First-principles data

| compound | space group | functional | density [g/cm³] | average nearest-neighbor distance [Å] | cell parameter a [Å] | b lattice parameter [Å] | c [Å] | interaxial angle β in the conventional cell [°] |
|---|---|---|---|---|---|---|---|---|
| Ga4InP3As2 | Cm | PBEsol | 4.788 | 2.393 | 13.15 | 3.964 | 9.716 | 119.4 |